Computed values

| compound | symmetry | case | method | result |
|---|---|---|---|---|
| GeSiC | Cm | (010) surface, 6.6 Å film | r2SCAN | average nearest-neighbor distance ⟨dNN⟩ 1.776 Å; film thickness t from the outermost nuclear positions 5.166 Å; minimum atomic pair distance r_min 1.381 Å |
| rhombohedral HgK2Cs2Sb2 | R-3m | (11-20) slab, 15.2 Å film | PET-OMAD-S (machine-learned potential) | specific surface energy 0.19 J/m2 |